Simulation summary

When a carbon–tin defect pair (C_O–Sn_In) in bixbyite diindium trioxide (space group Ia-3) (charge 0, spin 1/2, on the In site with 6 O at a mean 2.18 Å, about C1 symmetry, nucleus: In with 5 O at 2.14 to 2.43 Å and 1 C at 2.18 Å, 2.18 Å from the atom with the most spin) is calculated with PBEsol on HSE06 geometries, the ¹¹⁵In nuclear quadrupole coupling constant is -236 MHz and the spin-up minus spin-down electron count in the atom's Voronoi cell is 0.000 electrons. We ran PBEsol on r2SCAN geometries on an extra Zn atom in amorphous SiOCN with 11% H (mean over cells' lowest sites) (remark: not checked against measurements; the glass is a bond-switching model) and found that its (0/2+) CTL above the VBM is 0.88 eV. We ran HSE06 on a near-interface hydrogen interstitial in a-Al2O3/bixbyite-In2O3(001) (2.3 Å into the bixbyite In2O3 from interface 1, bonded to 1 O at charge +1, bonded to 2 In at charge -1, Fermi level at the VBM of bixbyite In2O3, against H2 molecules) (remark: one site in one model; not checked against measurements) and found that its defect formation energy in charge state +1 is -2.78 eV and its defect formation energy in charge state 0 is 2.63 eV. We ran r2SCAN ΔSCF on Ge on La's site next to a vacancy of O in hexagonal La2O3 (space group P-3m1) (charge -1, on the O site with 4 La at 2.37 to 2.45 Å, atom: O with 3 La at 2.29 to 2.33 Å, 3.3 Å from the defect) (remark: such values missed their lab check) and found that its O 1s binding energy shift with respect to the corresponding site in the pristine bulk is -0.58 eV, its O 1s binding energy minus its site-averaged value in the defect-free lattice is -0.45 eV, its initial-state term of ΔEB(O 1s) (defective minus perfect crystal, same site) is -0.47 eV and its final-state term of the O 1s CLS (referenced to the equivalent site in the defect-free bulk) is -0.11 eV. When the reaction Mo(CO)6 → Mo(CO)5* + CO* (dissociative adsorption) on bare Ir(111) (1.02 nm² cell) is calculated with rev-vdW-DF2//r2SCAN+rVV10 (remark: not checked against measurements; other bonds change too), the reaction energy relative to the separated reactants is -3.62 eV. When the reaction Zn-O + HCl → Zn-Cl + H-O of one molecule with one Zn-O bond in amorphous-phase Zn2SiO4 (one representative bond of length 1.95 Å between the attacked Zn (bound to 4 O) and the departing O (bound to 1 Si and 2 Zn, at 109° and 135° to the bond)) is calculated with r2SCAN+rVV10 (remark: this method missed its lab check on reaction energies; a learned potential made the glass; other bonds change too; the search is unsure in glasses with a metal; the molecule falls apart with no barrier), the reaction free energy (25 °C, 1 bar of each gas) is 1.31 eV, the reaction free energy (400 °C, 1 bar of each gas) is 1.93 eV and the reaction free energy (900 °C, 1 bar of each gas) is 2.72 eV. When a boron–phosphorus defect pair (B_C–P_C) in 4H-carborundum (4H polytype, charge +1, spin 1/2, on the quasi-cubic site of C and the quasi-cubic site of C, about C1 symmetry, nucleus: P with 4 Si at 2.15 to 2.17 Å, part of the defect, 3.02 Å from the atom with the most spin) is calculated with HSE06 (remark: the isotropic part lacks core polarization), the ³¹P HFC Axx (principal value of smallest magnitude) is 39.5 MHz, the median-magnitude eigenvalue of A(³¹P) is 42.4 MHz and the ³¹P HFC Azz (principal value of largest magnitude) is 157 MHz. When Ni4W (space group I4/m) is calculated with r2SCAN (remark: not checked against measurements), the a-axis Drude plasma energy squared is 8.47 eV² and the cc component of the squared intraband plasma frequency, (ħω_p,cc)² is 15.9 eV². When substitutional hydrogen on the tellurium site (H_Te) in ZnTe (zinc telluride) (space group F-43m) (q = +1, H displaced from the lattice site on relaxation, similar to a vacancy–interstitial complex) is calculated with HSE06, the on-site spring constant k_min of hydrogen in the most compliant direction is 1.3 eV/Å², the on-site force constant of H along the intermediate principal axis is 1.9 eV/Å² and the on-site IFC of H (stiffest axis) is 4.5 eV/Å². We ran r2SCAN+rVV10 on a Pd cluster of 6 atoms on the Si(111) surface, each top Si site bearing a single CH3 (most stable cluster geometry obtained, surface reaction not included) (remark: this method missed its lab check; may include a change of the surface itself; an atom lies within the surface; includes the cost of raising sunken adatoms to the surface; includes a change of depth between the clusters; rests on an intact structure that is metastable against reacting with the surface) and found that its E_detach (one atom to an isolated adatom) is -7.15 eV. When NF3 on fluorinated β-Ga2O3(010) (2.9 terminal F and 8.7 bridging F per nm²) (molecularly adsorbed at 0.73 per nm²) is calculated with r2SCAN+rVV10 in VASP (remark: not checked against measurements; the surface is metastable, as it has a lower form), the adsorption energy, defined as E(adsorbate/surface) − E(surface) − E(free adsorbate) is -0.55 eV. We ran r2SCAN+rVV10 on a free-standing (101) slab of polar orthorhombic (Pca21) HfO2 with 8 cation layers (polarization axis c, -1.5% applied biaxial strain, adsorbate-free) (remark: not checked against measurements; includes the effect of the field from its faces' net charge; it may have no barrier to the lower form; only metastable) and found that its slab excess energy over the equally strained bulk, divided by the combined area of both faces is 2.419 J/m^2, its energy relative to the unstrained bulk monoclinic (P21/c) phase is 731.6 meV per cation and its relative energy (vs. this slab's lowest-energy structure found) is 28 meV per cation. When the reaction Zr(dmae)* + Hdmae(g) → Zr(dmae)2* + H* (on O) (dmae = 2-dimethylaminoethoxide) at a top Zr atom (originally bonded to 6 O) on clean monoclinic ZrO2(-111) surface (1.33 nm² surface cell) is calculated with HSE06-D3(BJ)//r2SCAN+rVV10 (remark: not checked against measurements; a state may be metastable; crowded by its periodic images), the reaction energy of the ligand's uptake is -1.87 eV. When O on C's site next to Sn on C's site in C (space group Fd-3m) (charge -1, spin 1/2, about C1 symmetry, nucleus: O with 1 C at 1.30 Å and 1 Sn at 1.84 Å, part of the defect, 1.87 Å from the atom with the most spin) is calculated with HSE06, the ¹⁷O principal hyperfine coupling constant (smallest in magnitude) is -192 MHz, the ¹⁷O A-tensor eigenvalue of intermediate magnitude is -193 MHz, the principal component of A(¹⁷O) with the largest absolute value is -226 MHz and the core-polarisation term of the isotropic ¹⁷O HFCC is 4.60 MHz. When hexafluoroacetylacetone (enol) adsorbed on hydroxylated wurtzite ZnO(0001), with 5.6 bridging OH per nm² (coverage 0.92 per nm², intact) is calculated with HSE06-D3//r2SCAN+rVV10 (remark: not checked against measurements; the slab has an unscreened polarization field; a bond of the surface opens), the adsorption energy, defined as E(adsorbate/surface) − E(surface) − E(free adsorbate) is -2.51 eV. When RhAl (CsCl prototype), Σ3 (111)[1-10] symmetric tilt GB, O interstitial (lowest-energy interstitial site, one solute atom per 0.61 nm²) is calculated with r2SCAN (remark: not checked against measurements), the segregation energy referenced to an interstitial site in bulk RhAl (negative values favor segregation) is -1.14 eV. We ran LAK on r2SCAN geometries on an In atom (bonded to 5 O; 2.63 Å from the defect) at interstitial H (charge +1; as a hydroxyl; nearest metals Ga at 2.4 Å, In at 2.6 Å, Ga at 2.7 Å, Zn at 2.9 Å and Ga at 3.2 Å) in amorphous 1:3:2 indium-gallium-zinc oxide (remark: such values missed their lab check, which had only other elements; a learned potential made the glass) and found that its ¹¹⁵In NQCC (C_Q) is -346 MHz. When interstitial K in MgZnSe2 (space group P-4m2) (an ordered alloy) is calculated with r2SCAN+rVV10 (remark: the guest may have taken a host atom's site; this charge state isn't settled), the closest potassium–selenium distance, charge state -1 is 2.86 Å. We ran TASK on V_O near the interfaces of a HfO2/SiO2 bilayer on Si(001) (d = 2.3 Å into a-SiO2 from the second SiO2–HfO2 interface (#3), 2 Si nearest neighbours) (remark: one site in one model; includes a wider rearrangement of the stack; not converged with the cell's size; the same calculation in HSE06 missed its lab check) and found that its defect effective U parameter centered on charge state +1 is -1.73 eV. We ran r2SCAN+rVV10 on the band of the O-H stretch of hydrogen-bonded OH bonded to Hf and Si (one mode per cell) at the reacting site before the step O-HfCl3* + H2Se → O-HfCl2(SeH)* + HCl (earlier: HfCl4 binds at O-H and loses Cl as HCl) on low-cristobalite SiO2(101) (single-silanol coverage: 4.9 nm⁻²) (cell area 1.6 nm²) (remark: such values missed their lab check in r2SCAN+rVV10; rough for a hydrogen-bonded group) and found that its anharmonic vibrational frequency in the Morse approximation is 3326 cm-1. When a boron–manganese defect pair (B_Ga–Mn_Ga) in wurtzite gallium mononitride (space group P63mc) (charge -1, C1 symmetry, local vibrational mode: the highest of 7, mainly a stretch of N-B) is calculated with PBEsol at r2SCAN's lattice, the ν_harm is 801 cm-1. We ran RPBE//r2SCAN+rVV10 on the etch step *RuF3 + *F → RuF4(g) (the Ru is an adatom, and takes F from the terrace) on (10-10) surface of ruthenium carrying 1.1 F per nm² on the terrace (0.92 nm² surface cell) (remark: not checked against measurements; a higher saddle may lie on the way; its electronic state is in doubt; r2SCAN+rVV10's magnetism here may be an artefact; the open-shell product is less sure) and found that its maximum energy climb along the path through desorption, from any state to a later one is 3.74 eV. When the band of the antisymmetric deformation of CH3 bonded to Al (4 modes per cell) at the reacting site before the step AlMe2* → AlMe* + Me* (earlier: AlMe3 monomer dissociates at its bond to Me) on pristine amorphous InGaZnO4 (cell area 1.2 nm²) is calculated with rev-vdW-DF2 (remark: not checked against measurements; one small patch, and a learned potential made the glass), the integrated IR absorption intensity per cell, polarised along the surface normal is 3.9 km/mol. We ran optB86b-vdW on a SnSSe/PtSe2 van der Waals bilayer in AbC AbC stacking, upper SnSSe layer with S facing PtSe2, Se facing vacuum and Sn in between (anion positions in capital letters, lowest plane first, strained to remove the lattice mismatch) (remark: not checked against measurements; sensitive to the choice of valence shells) and found that its interlayer distance between facing atomic planes is 2.706 Å. When a beryllium–carbon defect pair (Be_B–C_As) in c-boron monoarsenide (charge-state-specific ground-state geometry) is calculated with HSE06 (remark: the pair may not be bound; not checked against measurements), the E_f(strained) − E_f(unstrained) for q = -2 at EF = E_VBM, hydrostatic ΔV/V0 = -1.5% is -151 meV, the E_f(strained) − E_f(unstrained) for q = -2 at EF = E_VBM, hydrostatic ΔV/V0 = +1.5% is 142 meV, the change in defect formation energy at -2% biaxial strain in the (001) plane, most favorable orientation, charge state -2, Fermi level at the VBM is -545 meV, the change in defect formation energy at +2% biaxial strain in the (001) plane, most favorable orientation, charge state -2, Fermi level at the VBM is -120 meV, the E_form(ε = -1%) − E_form(ε = 0), uniaxial σ ∥ [110], q = -2, EF = EV, lowest-energy orientation is -228 meV and the E_form(ε = +1%) − E_form(ε = 0), uniaxial σ ∥ [110], q = -2, EF = EV, lowest-energy orientation is -38 meV. When polar orthorhombic (Pca21) HfO2 with Y on 12.5% of the cation sites and compensating vacancies on 3.12% of the O sites ((111) film at -2% biaxial strain, one quasi-random Hf28Y4O62 cell) is calculated with r2SCAN+rVV10, the volume per cation site is 33.24 Å^3, the avg. polar displacement of anions vs. ideal fluorite lattice sites is 0.239 Å and the (σxx + σyy)/2 with z along the plane normal, tensile positive is -6.3 GPa. When aqueous [Ce(C3H6NO2)(H2O)6]²⁺ (distorted dodecahedral, doublet, ligand bound by 2 carboxyl O; ligand, in any protonation state: β-alaninate) is calculated with B3LYP-D4/C-PCM with no outer waters, the O–H distance for the bond involving the most positive hydrogen atom is 0.971 Å, the zero-point energy correction is 625.7 kJ mol⁻¹ and the Ce coordination number is 8. When polar orthorhombic (Pca21) Hf0.5Zr0.5O2 with Sn on 6.25% of the cation sites ((111) film at 0% biaxial strain, one quasi-random Hf15Zr15Sn2O64 cell, uniform polarization reversal through the tetragonal structure) is calculated with r2SCAN (remark: the same calculation in r2SCAN+rVV10 missed its lab check; real films switch at far lower fields), the intrinsic coercive field for forward switching, from the steepest slope of the energy path is 15.1 MV/cm and the intrinsic Ec from the steepest slope of the path (backward) is 14.4 MV/cm. When a Zn atom (bonded to 4 O; 3.42 Å from the defect) at interstitial H (charge -1; as H on metal; nearest metals Ga at 1.6 Å, Ga at 2.4 Å, Zn at 3.0 Å, Zn at 3.2 Å and Zn at 3.3 Å) in amorphous Ga-Zn mixed oxide with a molar Ga-to-Zn ratio of 1:2 is calculated with HSE06 on r2SCAN geometries (remark: such values missed their lab check; a learned potential made the glass; usually not the lowest form at this charge; includes a lasting rearrangement of the glass), the C_Q(⁶⁷Zn) is 15.5 MHz. We ran optB88-vdW//rev-vdW-DF2 on the reaction NH3* + F* → NH2* + HF* on Si-terminated HfSi(210) (axes b < c < a) (remark: not checked against measurements) and found that its reaction energy with each species adsorbed separately is 1.67 eV. When an additional N atom in a-Ru72B28 (in one cell, at the highest saddle of the easiest endless path, with nearby atoms Ru 1.90, Ru 1.92, Ru 2.00, Ru 2.03, B 2.05 Å away, without zero-point energy) is calculated with RPBE on rescaled r2SCAN geometries (remark: not checked against measurements; for H in metallic glasses such barriers are mostly above the measured ones; a learned potential made the glass), the per-atom permeation barrier relative to gaseous N2 is 2.17 eV. We ran PBE0-D3(BJ)//ωB97X-D3(BJ) on the product complex of the gas-phase ligand exchange Sb(N(CH3)2)3 + AlH3 → SbH(N(CH3)2)2 + AlH2(N(CH3)2) (multiplicity = 1) (remark: not checked against measurements) and found that its 298 K enthalpy referenced to the isolated reactants is -227.1 kJ mol⁻¹.